Simulation summary

Task: estimate the DFT-PBEsol result for Ta2VC3 (Immm).
Answer: formation energy -0.6 eV per atom